Calculated properties

Calculations on the (110) surface of AgCuTa2O6 (C2/m) (slab: large) with the study of adsorption in HSE06+D4 (starting from r2SCAN's structures) yield a ΔE_ads(CO) at the HSE06-D4 level of -0.45 eV.